{"formula": "(010) orthorhombic Sr3As4 surface", "sg": "Fdd2", "xc": "DFT (r2SCAN)", "surface energy [J/m²]": 0.6}
{"formula": "(001) orthorhombic Sr2Ga2O5 surface", "sg": "Pbca", "xc": "DFT (r2SCAN)", "surface energy [J/m²]": 1.1}